Simulation summary

## LuSr2SbO6 (P21/c)
r²SCAN results
calculated min. direct gap: 4.63 eV

## HgSe (mercury selenide) (Cmcm)
HSE06 results
calculated min. direct gap: 2.30 eV
observed: HgSe (F-43m): band gap 0.0 eV (zero-gap material)

## LuOCl (lutetium oxychloride) (Pmmn)
HSE06 results
calculated min. direct gap: 6.66 eV

## SnSrN2 (I-42d)
HSE06 results
calculated min. direct gap: 2.18 eV

## TlMg4Sb3 (P4/mmm)
HSE06 results
calculated min. direct gap: 1.26 eV

## Li3TeF (Pm-3m)
HSE06 results
calculated min. direct gap: 3.58 eV

## Li2TiO3 (lithium metatitanate) (Cmcm)
PBE results
calculated min. direct gap: 3.66 eV

## BeTlF3 (Pm-3m)
PBE results
calculated min. direct gap: 4.00 eV

## Cs2RbBiF6 (Fm-3m)
PBE0 results
calculated min. direct gap: 6.99 eV
mass density: 4.62 g/cm³

## CrO2F2 (chromyl fluoride) (Fdd2)
HSE06 results
calculated min. direct gap: 4.37 eV

## Sr5CuF12 (C2/m)
r²SCAN results
calculated min. direct gap: 2.56 eV

## CuFeSe2 (copper iron selenide) (P-42m)
r²SCAN results
calculated min. direct gap: 0.68 eV

## AlCuSi2N4 (I-4)
HSEsol results
calculated min. direct gap: 4.14 eV
mass density: 4.36 g/cm³
energy relative to competing phases: 51 meV atom⁻¹

## In3DyS6 (I41/amd), spin-unpolarized
r²SCAN results
remark: 4f levels left out
calculated min. direct gap: 1.26 eV

## Al2InCl5F2 (C2/m)
r2SCAN+rVV10 results
calculated min. direct gap: 2.97 eV

## B2O3 (boron oxide) (C2)
HSE06 results
calculated min. direct gap: 7.71 eV

## Fe2Ga3S7 (P1)
HSE06 results
calculated min. direct gap: 2.09 eV

## gadolinium titanate pyrochlore
r²SCAN results
calculated min. direct gap: 3.28 eV
observed: band gap 3.5 eV (cubic pyrochlore)

## NaSCN (Pnma)
PBE results
calculated min. direct gap: 4.22 eV

## ZnMgBaP2 (P-3m1)
r²SCAN results
calculated min. direct gap: 1.40 eV

## GaNaTeSe (I212121)
HSEsol results
calculated min. direct gap: 2.54 eV
calculated electronic band gap Eg with SOC included: 2.41 eV
mass density: 4.29 g/cm³
energy relative to competing phases: 18 meV atom⁻¹

## AlLiSiTe4 (I-4)
HSE06 results
calculated min. direct gap: 2.63 eV

## SrV2F12 (P-4m2)
HSE06 results
calculated min. direct gap: 4.90 eV

## Ni2NaS3 (P-3m1)
r2SCAN+rVV10 results
calculated min. direct gap: 0.63 eV